Computed values

[LDA] tetragonal Ni₅Cu(101) surface (P4/mmm, tetragonal), 4.8 Å thick (remark: doubtful: it includes the strain energy of another functional's geometry): E_surf = 3.24 J m-2